First-principles data

A neutral Co-on-V antisite in VCo6Ge (space group P4/mmm) (32-atom cell) was studied in r2SCAN (remark: doubtful), where its average nearest-neighbor outward relaxation at the defect site equals -0.019 Å and its largest host-atom relaxation distance equals 0.023 Å.

Within r2SCAN, a neutral In-on-Sb antisite in Sr2InSbO6 (space group P21/c) (40-atom cell) is found to have an average nearest-neighbor outward relaxation at the defect site of 0.112 Å and a largest host-atom relaxation distance of 0.119 Å.

Within r2SCAN, neutral Ag on the Cu site in Ag₈CuIn₃ (space group No. 156) (48-site supercell) is found to have an average nearest-neighbor outward relaxation at the defect site of 0.040 Å.

A neutral missing Cl atom in Fr₂ScInCl₆ (space group No. 225) (30-site supercell) was studied in r2SCAN, where its average nearest-neighbor outward relaxation at the defect site equals -0.254 Å and its largest host-atom relaxation distance equals 0.997 Å.

Neutral Mn on the Mg site in Mg₃MnN₃ (space group No. 143) (42-site supercell) was studied in PBEsol, where its average nearest-neighbor outward relaxation at the defect site equals -0.101 Å and its largest host-atom relaxation distance equals 0.148 Å.

Within r2SCAN, neutral Ir on the In site in Ba₃Ir₄In₄ (space group No. 121) (33-site supercell) is found to have an average nearest-neighbor outward relaxation at the defect site of -0.119 Å and a largest host-atom relaxation distance of 0.151 Å.

Neutral Ga on the Mg site in Mg₂Ir₂Ga (space group No. 127) (40-site supercell) was studied in r2SCAN, where its average nearest-neighbor outward relaxation at the defect site equals -0.017 Å and its largest host-atom relaxation distance equals 0.159 Å.

Neutral S on the Te site (site 3 of 3) in Cd₅ZnS₃Te₃ (space group No. 8) (36-site supercell) was studied in r2SCAN, where its average nearest-neighbor outward relaxation at the defect site equals -0.217 Å and its largest host-atom relaxation distance equals 0.240 Å.

Within r2SCAN, a neutral missing Mn atom in MnPt₅P (space group No. 123) (28-site supercell) is found to have an average nearest-neighbor outward relaxation at the defect site of -0.023 Å and a largest host-atom relaxation distance of 0.042 Å.

Within r2SCAN, a neutral missing Te atom in RuSeTe (space group No. 198) (24-site supercell) is found to have an average nearest-neighbor outward relaxation at the defect site of 0.035 Å and a largest host-atom relaxation distance of 0.289 Å.

Within r2SCAN, neutral In on the Ti site (15-fold site) in Ti₃InN (space group No. 65) (30-site supercell) is found to have an average nearest-neighbor outward relaxation at the defect site of 0.158 Å and a largest host-atom relaxation distance of 0.159 Å.

Within r2SCAN, neutral Au on the Ag site in Mg₂AuAg (space group No. 123) (32-site supercell) is found to have an average nearest-neighbor outward relaxation at the defect site of -0.032 Å and a largest host-atom relaxation distance of 0.054 Å.

Within r2SCAN, a neutral missing Se atom in Y₆Te₃Se₂ (space group No. 12) (33-site supercell) is found to have an average nearest-neighbor outward relaxation at the defect site of -0.076 Å and a largest host-atom relaxation distance of 0.105 Å.

Within r2SCAN, a neutral missing Mn atom in alpha-PbCl2-type MnF₂ (24-site supercell) (remark: not the ground state) is found to have an average nearest-neighbor outward relaxation at the defect site of 0.183 Å and a largest host-atom relaxation distance of 1.313 Å.

Neutral Se on the S site in ordered SnS₀.₅Se₁.₅ (space group No. 31) (24-site supercell) was studied in r2SCAN+D3(BJ), where its average nearest-neighbor outward relaxation at the defect site equals 0.021 Å and its largest host-atom relaxation distance equals 0.029 Å.

Neutral Ga on the Sb site in Zr₅Ga₂Sb (space group No. 69) (32-site supercell) was studied in r2SCAN, where its average nearest-neighbor outward relaxation at the defect site equals -0.057 Å and its largest host-atom relaxation distance equals 0.072 Å.